- 2H-AlN, Ge–Mg complex (Ge_Al–Mg_Al), charge -1, spin 1/2, about C1 symmetry, nucleus: N with 3 Al at 1.87 to 1.89 Å and 1 Ge at 1.99 Å, 1.99 Å from the atom with the most spin: DD-PBE0 on HSE06 geometries (remark: this charge is never the stable one) isotropic hyperfine parameter A_iso of ¹⁴N 77.5 MHz, nitrogen-14 anisotropic hyperfine parameter (A∥ − a)/2 6.38 MHz, ¹⁴N NQCC 1.43 MHz, spin-up minus spin-down electron count in the atom's Voronoi cell 0.147 electrons
- α-GaN, Mn–vacancy complex (Mn_Ga–V_N), charge +3, spin 2, about Cs symmetry, nucleus: N with 1 Mn at 1.91 Å and 3 Ga at 1.97 to 1.99 Å, 1.91 Å from the atom with the most spin: PBEsol on HSE06 geometries isotropic hyperfine parameter A_iso of ¹⁴N -1.66 MHz, nitrogen-14 anisotropic hyperfine parameter (A∥ − a)/2 -1.14 MHz, ¹⁴N NQCC 0.75 MHz, spin-up minus spin-down electron count in the atom's Voronoi cell 0.013 electrons
- beta-Si₃N₄, Hg incorporated on the Si sublattice, charge +1, spin 3/2, about C1 symmetry, nucleus: N with 2 Si at 1.74 Å and 1 Hg at 2.13 Å, with the most spin: PBEsol on HSE06 geometries (remark: the ground state is unsure) isotropic hyperfine parameter A_iso of ¹⁴N 8.70 MHz, nitrogen-14 anisotropic hyperfine parameter (A∥ − a)/2 6.92 MHz, ¹⁴N NQCC 1.51 MHz, spin-up minus spin-down electron count in the atom's Voronoi cell 0.655 electrons
- cubic BN [F-43m], S–H complex (S_N–Hᵢ), charge +1, spin 1/2, about Cs symmetry, nucleus: N with 4 B at 1.52 to 1.58 Å, 3.92 Å from the atom with the most spin: DD-PBE0 on HSE06 geometries (remark: this charge is never the stable one) isotropic hyperfine parameter A_iso of ¹⁴N 8.29 MHz, nitrogen-14 anisotropic hyperfine parameter (A∥ − a)/2 0.68 MHz, ¹⁴N NQCC -0.54 MHz, spin-up minus spin-down electron count in the atom's Voronoi cell 0.013 electrons